Computed values

[LAK] Mg2CdZnS4 [R-3m], (11-20) surface plane, film 7.4 angstroms in thickness: E_vac − E_VBM = 5.6 eV
[PBE] rock salt ScN [Fm-3m], gadolinium on the scandium site (Gd_Sc), substituted fraction x = 1/16: cell spin magnetic moment = 6.997 Bohr magnetons, largest local magnetic moment (spin contribution) = 6.731 Bohr magnetons
[MACE-MPA-0 (machine-learned potential)] Zn2SeTe [Pmn21], (100) surface plane, film 6.2 angstroms in thickness: surface formation energy = 0.2 J/m²
[PBE] TiSnO4 [I-4m2], In substituting for Sn, 1 in 5 (remark: doubtful): cell spin magnetic moment = 1 Bohr magnetons
[PBE+D3(BJ)] W4Se7Te [Pm]: cell parameter a = 5.723 Å, unit-cell parameter b = 3.308 Å, cell length c = 12.96 Å
[PBE+D3] GaTeCl [Pnnm], 2D slab, 1-layer slab: conduction band minimum below the vacuum level = 4.2 eV
[LDA] HfZrTa2Te8 [P2/m]: near-Fermi-level density of states (DOS, window half-width ≈ 0.4 eV) = 0.481 states/eV per atom
[PBE] Tl2AgTiF6 [Fm-3m]: mean atomic volume = 18 Å³ per atom